1. migration of the Rh self-interstitial along the Σ5 (310)[001] STGB in CsCl-type RhAl: PBEsol (remark: not checked against measurements) segregation energy relative to the same defect in bulk RhAl (negative = favourable) -6.48 eV